With r2SCAN meta-GGA, we obtain for Zr6ZnO (space group P-1) an elastic constant C45 of -1.0 GPa, an elastic constant C46 of 6.6 GPa and an elastic constant C56 of -13.4 GPa.
With r2SCAN meta-GGA, we obtain for TaMn (space group No. 221) an elastic constant C11 of 505 GPa, an elastic constant C12 of 129 GPa and an elastic constant C44 of 100 GPa.
With r2SCAN meta-GGA, we obtain for MnZn6 (space group No. 225) an elastic constant C11 of 120 GPa, an elastic constant C12 of 64.2 GPa and an elastic constant C44 of 65.8 GPa.
With r2SCAN meta-GGA, we obtain for MgRh6Cu (space group No. 12) an elastic constant C11 of 356 GPa, an elastic constant C12 of 177 GPa, an elastic constant C13 of 131 GPa, an elastic constant C22 of 309 GPa, an elastic constant C23 of 183 GPa and an elastic constant C33 of 348 GPa.
Calculations on Mo2Pd3Pt4 (space group C2/m) with r2SCAN meta-GGA yield an elastic constant C11 of 413 GPa, an elastic constant C12 of 216 GPa, an elastic constant C13 of 168 GPa, an elastic constant C22 of 368 GPa, an elastic constant C23 of 208 GPa and an elastic constant C33 of 383 GPa.
Calculations on V(PO4)F (space group No. 15) with r2SCAN+U yield an elastic constant C46 of -8.0 GPa.
Calculations on MgZn4In (space group No. 216) with r2SCAN meta-GGA yield an elastic constant C11 of 73.5 GPa, an elastic constant C12 of 66.2 GPa and an elastic constant C44 of 7.4 GPa.
With r2SCAN meta-GGA, we obtain for VW4Mo2 (space group No. 2) an elastic constant C45 of -11.3 GPa, an elastic constant C46 of -18.1 GPa and an elastic constant C56 of -0.9 GPa.
Calculations on La3Ni2In7 (space group No. 65) with r2SCAN meta-GGA yield an elastic constant C44 of 21.7 GPa, an elastic constant C55 of 38.2 GPa and an elastic constant C66 of 27.8 GPa.
Calculations on kyanite (Al2SiO5) (space group P-1) with r2SCAN meta-GGA yield an elastic constant C45 of -4.8 GPa, an elastic constant C46 of -6.3 GPa and an elastic constant C56 of 24.6 GPa.
Calculations on CsErZnTe3 (space group No. 63) with r2SCAN+rVV10 yield an elastic constant C11 of 57.5 GPa, an elastic constant C12 of 13.7 GPa, an elastic constant C13 of 9.1 GPa, an elastic constant C22 of 29.2 GPa, an elastic constant C23 of 11.0 GPa and an elastic constant C33 of 71.1 GPa.
Calculations on AgSO3F (space group No. 12) with r2SCAN+rVV10 (remark: elastically unstable) yield an elastic constant C44 of 5.4 GPa, an elastic constant C55 of 13.9 GPa, an elastic constant C66 of 1.3 GPa, an elastic constant C15 of 1.6 GPa, an elastic constant C25 of -1.9 GPa and an elastic constant C35 of 1.2 GPa.
With r2SCAN meta-GGA, we obtain for La8NiAu2 (space group No. 12) an elastic constant C11 of 51.6 GPa, an elastic constant C12 of 26.7 GPa, an elastic constant C13 of 27.5 GPa, an elastic constant C22 of 54.6 GPa, an elastic constant C23 of 35.5 GPa and an elastic constant C33 of 52.6 GPa.
With r2SCAN+rVV10, we obtain for CsAgBr2 (space group No. 129) an elastic constant C11 of 25.1 GPa, an elastic constant C12 of 22.9 GPa, an elastic constant C13 of 10.2 GPa, an elastic constant C33 of 41.0 GPa, an elastic constant C44 of 3.5 GPa and an elastic constant C66 of 14.5 GPa.
Calculations on Mn11Fe(PO4)12 (space group No. 6) with r2SCAN+U yield an elastic constant C44 of 10.2 GPa, an elastic constant C55 of 54.2 GPa, an elastic constant C66 of 21.7 GPa, an elastic constant C15 of -0.5 GPa, an elastic constant C25 of -1.7 GPa and an elastic constant C35 of -0.2 GPa.
Calculations on PbIBr (space group Pnma) with r2SCAN+rVV10 yield an elastic constant C44 of 19.3 GPa, an elastic constant C55 of 10.4 GPa and an elastic constant C66 of 9.0 GPa.
Calculations on Cs2PaBr2Cl4 (space group No. 12) with r2SCAN+rVV10 yield an elastic constant C46 of -0.2 GPa.
Calculations on SmMgPd (space group No. 189) with r2SCAN meta-GGA yield an elastic constant C11 of 93.2 GPa, an elastic constant C12 of 58.1 GPa, an elastic constant C13 of 63.1 GPa, an elastic constant C33 of 93.6 GPa and an elastic constant C44 of 28.4 GPa.
Calculations on Y4Rh3 (space group I-43d) with r2SCAN meta-GGA yield an elastic constant C11 of 141 GPa, an elastic constant C12 of 59.6 GPa and an elastic constant C44 of 15.7 GPa.
With r2SCAN+rVV10, we obtain for C7H6HgI2N2 (space group No. 14) an elastic constant C11 of 19.6 GPa, an elastic constant C12 of 10.7 GPa, an elastic constant C13 of 5.2 GPa, an elastic constant C22 of 15.9 GPa, an elastic constant C23 of 8.0 GPa and an elastic constant C33 of 27.0 GPa.
With r2SCAN meta-GGA, we obtain for La2AgPdO6 (space group No. 2) an elastic constant C45 of -1.0 GPa, an elastic constant C46 of -1.6 GPa and an elastic constant C56 of -0.2 GPa.
Calculations on Tl2Te3 (space group No. 15) with r2SCAN+rVV10 yield an elastic constant C11 of 39.1 GPa, an elastic constant C12 of 17.4 GPa, an elastic constant C13 of 20.0 GPa, an elastic constant C22 of 53.5 GPa, an elastic constant C23 of 16.9 GPa and an elastic constant C33 of 34.6 GPa.
With r2SCAN meta-GGA, we obtain for Sr3WO6 (space group P21/c) an elastic constant C11 of 183 GPa, an elastic constant C12 of 101 GPa, an elastic constant C13 of 73.3 GPa, an elastic constant C22 of 194 GPa, an elastic constant C23 of 66.2 GPa and an elastic constant C33 of 200 GPa.
With r2SCAN+U, we obtain for Ca2MgFe(CO3)4 (space group P-1) an elastic constant C24 of 24.9 GPa, an elastic constant C25 of -5.3 GPa, an elastic constant C26 of -9.1 GPa, an elastic constant C34 of 19.8 GPa, an elastic constant C35 of 24.0 GPa and an elastic constant C36 of -7.1 GPa.